At the HSE03 level, hcp Ag (P63/mmc) shows an electronic density of states near the Fermi level (within about 0.4 eV) of 0.261 states/eV per atom.
According to DFT-PBEsol, Al2Ag3Au3 (P-62m) has an electronic density of states near the Fermi level (within about 0.4 eV) of 0.215 states/eV per atom.
According to r2SCAN+D3(BJ)-ATM, InNb6Ta (Pm-3) has an electronic density of states near the Fermi level (within about 0.4 eV) of 0.935 states/eV per atom.
At the hybrid DFT (HSE06) level, neutral interstitial N in ZnPt4La (F-43m) (24 atoms/cell) shows an electronic density of states near the Fermi level (within about 0.4 eV) of 0.327 states/eV per atom.
At the DFT (r2SCAN) level, a neutral missing Ta atom in WTa2Ge3Si3 (C2) (27 atoms/cell) shows an electronic density of states near the Fermi level (within about 0.4 eV) of 0.280 states/eV per atom.
According to DFT (LDA), NiPt4Ba2Ge3 (P-4m2) has an electronic density of states near the Fermi level (within about 0.4 eV) of 0.767 states/eV per atom.
At the DFT (r2SCAN) level, a neutral missing Ti atom (next to 4 Ti and 12 Zn) in ordered Hf0.25Ti0.75Zn2 (P3m1) (36 atoms/cell) shows an electronic density of states near the Fermi level (within about 0.4 eV) of 0.468 states/eV per atom, an electron spin polarization in an energy window around EF of -2.10 %, a total spin moment ms of the cell of 13.65 μ_B and a largest on-site spin moment of 1.468 μ_B.
At the r2SCAN+SOC level, a Zn atom occupying an Al lattice site in AlCa2O4 (I4/mmm) (1-in-5 replacement) shows an electronic density of states near the Fermi level (within about 0.4 eV) of 0.554 states/eV per atom.
According to DFT-PBEsol, InYb3C (Pm-3m) has an electronic density of states near the Fermi level (within about 0.4 eV) of 5.235 states/eV per atom.
At the SCAN+rVV10 level, PtLa4SeS2 (P2/m) shows an electronic density of states near the Fermi level (within about 0.4 eV) of 0.644 states/eV per atom.
According to hybrid DFT (HSE06), TaVFe (P4/nbm) has an electronic density of states near the Fermi level (within about 0.4 eV) of 0.697 states/eV per atom.
At the hybrid DFT (HSE06) level, Ta substituting for Ti in TiCu2Al (Fm-3m) (1 in 8) shows an electronic density of states near the Fermi level (within about 0.4 eV) of 0.325 states/eV per atom.